First-principles data

## SnSi₂O₆ (space group C222), under biaxial strain of +1.2% in the (001) plane
r²SCAN results
remark: doubtful
hole conductivity effective mass (directional harmonic mean): 2.043 mₑ

## Pb2Se3 (space group C2/c)
GGA-PBEsol results
remark: doubtful: the gap is so narrow that the bands may be inverted
hole conductivity effective mass (directional harmonic mean): 0.327 mₑ

## MgBe₄SSe₄ (space group R3m)
EV93 results
hole conductivity effective mass (directional harmonic mean): 0.668 mₑ

## Ag₂AsPO₆ (space group C2/m)
GGA-PBEsol results
hole conductivity effective mass (directional harmonic mean): 3.021 mₑ

## CaTl₂Se₂O₈ (space group R3̄m)
r²SCAN results
remark: doubtful: two programs disagree under PBEsol
hole conductivity effective mass (directional harmonic mean): 1.879 mₑ

## SrMgO₄ (space group C2)
r²SCAN results
hole conductivity effective mass (directional harmonic mean): 1.831 mₑ
G_VRH: 39.90 GPa
VRH-averaged elastic modulus E: 106.2 GPa
νH: 0.331
longitudinal sound speed in the polycrystalline material: 6.306 km s⁻¹

## Na₂AsGeH (space group P2₁/m)
r2SCAN+rVV10 results
hole conductivity effective mass (directional harmonic mean): 0.502 mₑ

## TeAsBr (space group C2/m)
LAK results
hole conductivity effective mass (directional harmonic mean): 0.701 mₑ